cubic gold chromium sulfide AuCr2S4 (space group Fd-3m)
functional: r²SCAN
density of states at the Fermi energy: 0.36 per eV per atom

orthorhombic La3SbSe2 (space group Immm)
functional: r²SCAN+rVV10
density of states at the Fermi energy: 0.49 per eV per atom

YAuAs2 (space group Cmce)
functional: r²SCAN
density of states at the Fermi energy: 0.15 per eV per atom

tetragonal La-Mn-Al compound LaMn4Al8 (space group I4/mmm)
functional: r²SCAN
density of states at the Fermi energy: 0.34 per eV per atom

monoclinic V-Ga-Al compound V2GaAl2 (space group C2/c)
functional: r²SCAN
density of states at the Fermi energy: 0.43 per eV per atom

tetragonal yttrium ruthenium palladium silicide Y2RuPd3Si4 (space group P-4m2)
functional: r²SCAN
density of states at the Fermi energy: 0.37 per eV per atom

tetragonal lanthanum copper silicide LaCuSi3 (space group I4mm)
functional: r²SCAN
density of states at the Fermi energy: 0.39 per eV per atom

tetragonal Pd-Pt-Ga compound PdPtGa4 (space group P4/mmm)
functional: r²SCAN
density of states at the Fermi energy: 0.35 per eV per atom